Simulation summary

| formula | symmetry | functional | remark | result |
|---|---|---|---|---|
| C12H14N2O10U | P-1, triclinic | r2SCAN+rVV10 | - | shortest H–O bond length 0.97 angstrom; shortest H–C bond length 1.08 angstrom; shortest C–O bond length 1.25 angstrom; shortest N–C bond length 1.33 angstrom; C–C nearest-neighbor distance 1.39 angstrom; shortest U–O bond length 1.77 angstrom |
| MgC2O4·2H2O | Fddd | r2SCAN+rVV10 | - | formation energy -1.48 eV atom⁻¹ |
| YPSe2S2 | P-1, triclinic | r2SCAN+rVV10 | - | bulk elastic modulus 24 GPa |
| Mg4RhPd | P4/mmm, tetragonal | r2SCAN | - | CIELAB lightness L* 77; CIELAB a* 13; CIE b* 3; chroma in the CIE L*a*b* colour space 14 |
| Ca2Ir5InB2 | P4/mbm, tetragonal | r2SCAN | - | imaginary dielectric function ε_2 (interband only) at 3 eV 12; imaginary dielectric function ε_2 (interband only) at 5 eV 8.3 |
| indium oxyfluoride | Fddd, orthorhombic | r2SCAN shifted to the HSE06 gap | - | zero-frequency electronic refractive index 1.80; optical permittivity ε_opt 3.25; RI at 589 nm 1.84; zero-frequency electronic birefringence Δn(0) 0.022; birefringence at 589 nm 0.026; Abbe number (ν_d) 29 |
| VAsO2 | C2/m | r2SCAN+U | - | elastic modulus c44 45.5 GPa; elastic modulus c55 38.3 GPa; elastic modulus c66 45.7 GPa; elastic modulus c15 6.2 GPa; elastic modulus c25 -2.0 GPa; elastic modulus c35 -9.6 GPa |
| MnRh5S | P4/mmm | r2SCAN | - | formation energy -0.24 eV atom⁻¹ |
| Sr2InAlO5 | Cmc21, orthorhombic | r2SCAN | - | number of 5s electrons per indium atom in filled states 0.6; indium 5s band centre (filled states only, valence band top at zero) -4.40 eV; number of 5p electrons per indium atom in filled states 0.8; indium 5p band centre (filled states only, valence band top at zero) -2.47 eV; number of 3p electrons per aluminum atom in filled states 0.7; aluminum 3p band centre (filled states only, valence band top at zero) -3.17 eV |
| Hf6CO | C2/m, monoclinic | r2SCAN | metallic, and in good metals electrons carry most of the heat | B/G 2.68; longitudinal wave velocity 4.20 km/s; v_t 2.09 km/s; average sound speed v_avg 2.35 km/s; T_D 268 K; minimum phonon thermal conductivity 0.69 W/m·K |
| BiSc4N3 | P63/mmc, hexagonal | r2SCAN | - | V_zz(Bi) -60.3 ×10²¹ V/m²; (V_xx − V_yy)/V_zz at the Bi site 0.00; size of the Bi NMR quadrupolar coupling C_Q 615 MHz; highest ν_NQR(Bi) 103 MHz |
| RbK2PrV2O8 | P-3m1, trigonal | r2SCAN | - | electron DOS effective mass 2.5 mₑ; effective conduction band density of states (300 K) 9.8e+19 cm^-3; energy separation to the next conduction band 0.00 eV; hole effective mass m_h* 4.8 mₑ; effective hole mass for density of states calculations 12 mₑ; effective valence band density of states (300 K) 1.1e+21 cm^-3 |